DFT results

Ir, substitutional In impurity | r2SCAN (remark: the same calculation in PBEsol missed its lab check) | trace of the relaxation volume tensor: 4.7 Å³ | biaxial strain coefficient of the formation energy, (111) plane, tensile strain positive: -163 meV/% | formation energy change per unit tensile strain under [100] uniaxial stress: -48 meV/%
InP, As incorporated on the In sublattice, lowest formation energy configuration for each q | HSE06 | relaxation volume ΔV_rel of the 0 charge state: 0.5 Å³ | formation energy sensitivity to equibiaxial tensile strain in the (001) plane for the defect with charge 0, ∂E_form/∂ε: -2 meV/% | strain derivative of the defect formation energy under uniaxial tension along [110], charge state 0: -1 meV/%
ferroelectric orthorhombic HfO2, defect pair of a vacancy on the O sublattice and a H interstitial, lowest formation energy configuration for each q | r2SCAN (remark: not checked against measurements) | V_rel (q = -1, EF = VBM): 1.1 Å³ | V_rel (q = -1, EF = CBM): -0.6 Å³ | slope of defect formation energy vs. (001) biaxial tensile strain, charge state -1, Fermi level at VBM: -11 meV/% | dE_f/dε (uniaxial stress ∥ [100], tensile ε > 0, q = -1, EF = E_VBM): 17 meV/%
Ta [Im-3m], substitutional Cu impurity | PBEsol (remark: this method missed its lab check) | trace of the relaxation volume tensor: -5.3 Å³ | biaxial strain coefficient of the formation energy, (110) plane, tensile strain positive: 65 meV/% | formation energy change per unit tensile strain under [100] uniaxial stress: 18 meV/%
monoclinic ZrO2 [P21/c], As on O's site, in its lowest form at each charge | HSE06 (remark: not checked against measurements) | V_rel (q = +1, EF = VBM): 13.2 Å³ | V_rel (q = +1, EF = CBM): 12.6 Å³ | slope of defect formation energy vs. (001) biaxial tensile strain, charge state +1, Fermi level at VBM: -226 meV/% | dE_f/dε (uniaxial stress ∥ [100], tensile ε > 0, q = +1, EF = E_VBM): -133 meV/%
cubic In2O3, defect pair of Ti incorporated on the In sublattice and a vacancy on the In sublattice, lowest formation energy configuration for each q | HSE06 (remark: not checked against measurements) | V_rel (q = -2, EF = VBM): -1.3 Å³ | V_rel (q = -2, EF = CBM): -13.1 Å³ | (dE_f/dε_∥)_min over orientations, (001) biaxial strain, tension positive, q = -2, EF = E_VBM: -37 meV/% | maximum dE_f/dε over defect orientations for biaxial tensile strain in the (001) plane, q = -2, EF at the VBM: 49 meV/% | strain derivative of the defect formation energy for uniaxial stress along [110] (tensile strain positive), charge state -2, EF at the VBM, minimum over defect orientations: -24 meV/% | max. dE_f/dε over orientations (uniaxial stress ∥ [110], tensile ε > 0, q = -2, EF = E_VBM): 40 meV/%
beta-Si3N4 [P6_3/m], defect pair of C incorporated on the N sublattice and an O interstitial, lowest formation energy configuration for each q | r2SCAN (remark: not checked against measurements) | relaxation volume ΔV_rel of the 0 charge state: 5.0 Å³
wurtzite GaN [P63mc], Ag on Ga's site, in its lowest form at each charge | HSEsol (remark: not checked against measurements) | relaxation volume ΔV_rel of the 0 charge state: 6.8 Å³ | formation energy sensitivity to equibiaxial tensile strain in the (001) plane for the defect with charge 0, ∂E_form/∂ε: -147 meV/% | strain sensitivity of the defect formation energy under [100] uniaxial tensile stress, signed minimum over orientations (q = 0): -63 meV/% | rate of change of the formation energy with uniaxial-stress tensile strain along [100], q = 0, highest value over orientations: -22 meV/%
InGaZnO4 [P2/m], Os on Ga's site, with its cations ordered, in its lowest form at each charge | HSE06 (remark: not checked against measurements) | V_rel (q = +3, EF = VBM): 16.2 Å³ | V_rel (q = +3, EF = CBM): 27.3 Å³
Al3Sc [Pm-3m], Ta incorporated on the Sc sublattice | r2SCAN | relaxation volume V_rel calculated with a supercell of 216 lattice sites: -7.6 Å³ | separation between the defect atom and its nearest Al neighbour: 2.86 Å | QTAIM charge of the Ta defect atom: -0.66 e
HfZrO4 [Pc], defect pair of the O self-interstitial and the O self-interstitial, atomically ordered alloy, global-minimum geometry for each charge state q | HSE06 (remark: not checked against measurements) | relaxation volume ΔV_rel of the 0 charge state: 12.6 Å³ | formation energy sensitivity to equibiaxial tensile strain in the (001) plane for the defect with charge 0, ∂E_form/∂ε: -108 meV/% | strain derivative of the defect formation energy under uniaxial tension along [100], charge state 0: -62 meV/%
HfSiO4 [I41/amd], Sn on Hf's site, in its lowest form at each charge | HSE06 (remark: not checked against measurements) | V_rel (q = +1, EF = VBM): -0.1 Å³ | V_rel (q = +1, EF = CBM): 3.8 Å³
zinc-blende SiGe, Hf interstitial, chemically ordered alloy, most stable configuration on the diffusion path | PBEsol (remark: not checked against measurements) | V_rel (q = +1, EF = VBM): 15.6 Å³ | V_rel (q = +1, EF = CBM): 12.5 Å³
Au [Fm-3m], Ar on Au's site | r2SCAN | relaxation volume V_rel calculated with a supercell of 216 lattice sites: 10.7 Å³ | separation between the defect atom and its nearest Au neighbour: 3.02 Å | QTAIM charge of the Ar defect atom: -0.05 e
Si, substitutional Cr impurity, lowest formation energy configuration for each q | HSE06 | V_rel (q = -1, EF = VBM): 4.4 Å³ | V_rel (q = -1, EF = CBM): 7.3 Å³ | (dE_f/dε_∥)_min over orientations, (001) biaxial strain, tension positive, q = -1, EF = E_VBM: -79 meV/% | maximum dE_f/dε over defect orientations for biaxial tensile strain in the (001) plane, q = -1, EF at the VBM: -12 meV/% | strain derivative of the defect formation energy for uniaxial stress along [110] (tensile strain positive), charge state -1, EF at the VBM, minimum over defect orientations: -88 meV/% | max. dE_f/dε over orientations (uniaxial stress ∥ [110], tensile ε > 0, q = -1, EF = E_VBM): 14 meV/%
ZnO, N interstitial, lowest formation energy configuration for each q | DD-r2SCAN (remark: not checked against measurements) | V_rel (q = +1, EF = VBM): 14.5 Å³ | V_rel (q = +1, EF = CBM): 17.0 Å³ | slope of defect formation energy vs. (001) biaxial tensile strain, charge state +1, Fermi level at VBM: -160 meV/% | strain derivative of the defect formation energy for uniaxial stress along [100] (tensile strain positive), charge state +1, EF at the VBM, minimum over defect orientations: -52 meV/% | max. dE_f/dε over orientations (uniaxial stress ∥ [100], tensile ε > 0, q = +1, EF = E_VBM): -26 meV/%
α-Al2O3 [R-3c], Zr incorporated on the Al sublattice, lowest formation energy configuration for each q | r2SCAN (remark: not checked against measurements) | V_rel (q = -1, EF = VBM): 14.6 Å³ | V_rel (q = -1, EF = CBM): 6.7 Å³
GaP, vacancy on the P sublattice, lowest formation energy configuration for each q | HSE06 (remark: not checked against measurements) | V_rel (q = +3, EF = VBM): 22.2 Å³ | V_rel (q = +3, EF = CBM): 12.6 Å³ | slope of defect formation energy vs. (001) biaxial tensile strain, charge state +3, Fermi level at VBM: -139 meV/% | dE_f/dε (uniaxial stress ∥ [110], tensile ε > 0, q = +3, EF = E_VBM): -68 meV/%
MgO, defect pair of Na incorporated on the Mg sublattice and a vacancy on the Mg sublattice, lowest formation energy configuration for each q | DD-r2SCAN (remark: not checked against measurements) | relaxation volume ΔV_rel of the 0 charge state: 7.8 Å³
3C-SiC [F-43m], interstitial H, in the lowest form on its migration path | PBEsol (remark: not checked against measurements) | V_rel (q = +1, EF = VBM): 1.9 Å³ | V_rel (q = +1, EF = CBM): 1.3 Å³
C [Fd-3m], substitutional Cd impurity, lowest formation energy configuration for each q | r2SCAN | V_rel (q = -1, EF = VBM): 15.8 Å³ | V_rel (q = -1, EF = CBM): 15.0 Å³ | slope of defect formation energy vs. (001) biaxial tensile strain, charge state -1, Fermi level at VBM: -794 meV/% | strain derivative of the defect formation energy for uniaxial stress along [110] (tensile strain positive), charge state -1, EF at the VBM, minimum over defect orientations: -434 meV/% | max. dE_f/dε over orientations (uniaxial stress ∥ [110], tensile ε > 0, q = -1, EF = E_VBM): -350 meV/%
Rh2Si [Pnma], interstitial O | r2SCAN | relaxation volume V_rel calculated with a supercell of 192 lattice sites: 11.2 Å³ | separation between the defect atom and its nearest Si neighbour: 1.67 Å | QTAIM charge of the O defect atom: -1.30 e
fluorite-type CoSi2, Sn incorporated on the Co sublattice | r2SCAN (remark: not checked against measurements) | trace of the relaxation volume tensor: 20.0 Å³ | biaxial strain coefficient of the formation energy, (001) plane, tensile strain positive: -196 meV/% | formation energy change per unit tensile strain under [100] uniaxial stress: -61 meV/%
alpha-quartz SiO2 [P3_221], Fe interstitial, in the lowest-energy configuration along its migration path | HSE06 (remark: not checked against measurements) | V_rel (q = +1, EF = VBM): 12.4 Å³ | V_rel (q = +1, EF = CBM): 29.3 Å³